{"formula": "SiO2 (amorphous, surface OH: 4.1 nm⁻²)", "case": "band of the bend of OH bonded to Si (mixed with the Si-O stretch of OH bonded to Si; the 3rd highest in wavenumber of 3 such; 2 modes per cell) at the reacting site before the step O-H* + SiH3(NiPr2) → O-SiH3* + HNiPr2, 1.5 nm² cell", "xc": "rev-vdW-DF2", "remark": "not checked against measurements; one small patch, and a learned potential made the glass; less sure, as it couples to atoms that were held", "infrared intensity (per cell, field normal to the surface) [km/mol]": 90}
{"formula": "InGaZnO4", "sg": "P2/m", "case": "W on In's site next to a vacancy of Zn, Ga and Zn ordered in rows, charge +2, spin 1/2, on the In site with 6 O at a mean 2.19 Å, about C1 symmetry, nucleus: W with 7 O at 1.80 to 2.38 Å, part of the defect, 4.26 Å from the atom with the most spin", "xc": "PBEsol on HSE06 geometries", "remark": "not fully relaxed", "net spin on the atom (in its Voronoi cell) [electrons]": 0.000}